revPBE+SOC gives B2 ruthenium aluminide (Pm-3m, no. 221) a N(E) within ~0.2 eV of EF of 0.773 states/eV per atom and a Fermi-surface average of vF of 5.555 10⁵ m/s.